Computed values

1. B3Ca4LaO10 (space group Cm): r²SCAN me* 1.00 m0
2. C24H20FeN10O2 (space group P-1): r2SCAN+rVV10 me* 11.00 m0